DFT results

compound & method & density of states within about 0.2 eV of the Fermi level [states/eV per atom] & spin polarisation near the Fermi level [%] & largest spin moment on one atom [μB] \\
\hline
D019 MoCo3 & optB86b-vdW & 0.817 & -3.15 & 0.375 \\